| Formula | Symmetry | System | observed | Functional | Remark | Calculated energy band gap [eV] |
|---|---|---|---|---|---|---|
| w-BN | - | (0001) biaxial strain, ε = -0.75% | unstrained BN (h-BN, P63/mmc): band gap 5.9 eV (approximate) | GW (G₀W₀@PBE) | - | 6.69 |
| Ba₂TiSnO₆ | P4/mmm, #123 | under 4 GPa | - | rev-vdW-DF2 | - | 2.67 |
| Cd₂SnGeO₆ | R3, #146 | - | - | DFT (PBEsol) | - | 0.87 |
| Pb₂InNbO₆ | Amm2, #38 | - | - | AM05 | - | 2.51 |
| TlBiS₂ | R3̄m, #166 | - | band gap 0.4 eV | HSE06@PBE | - | 0.89 |
| Ge₅SSe₂Te₂ | Imm2, #44 | - | - | rev-vdW-DF2 | - | 0.00 |
| InGa₃AlAs₅ | Imm2, #44 | ordering with Imm2 symmetry, 20% of pairs unlike | - | HSEsol | - | 1.25 |
| 2H-WSe₂ | - | under 6 GPa | WSe2 (P63/mmc) at ambient pressure: band gap 1.16 eV (single crystal, indirect, photocurrent spectroscopy) | HSE06@PBE | - | 1.06 |
| GeSiN₂O | Cm, #8 | -2.4% [001] uniaxial strain | - | HSE06@PBE | - | 5.22 |
| MnSe | R3̄m, #166 | - | MnSe (NaCl type, Fm-3m): band gap 2.5 eV | HSE06 hybrid DFT | - | 2.51 |
| In3GaAl2N6 | P3m1 | P3m1 order with 12% unlike pairs | - | HSE06@PBE | - | 1.39 |
| GeSi₁₁ | Cm, #8 | - | - | HSE06@PBE | - | 1.14 |
| In2GaP2As | Imm2 | - | - | HSE06@PBE | - | 0.81 |
| Mg3Se2Te | P3m1 | - | - | HSE06 hybrid DFT | - | 2.56 |
| KMnP | P4/nmm, #129 | (001) biaxial strain, ε = -3% | - | DFT-LDA | not the ground state | 0.00 |
| Al₃P₂As | P3m1, #156 | +2.25% shear deformation between [11̄00] and [112̄0] | - | DFT-LDA | - | 1.08 |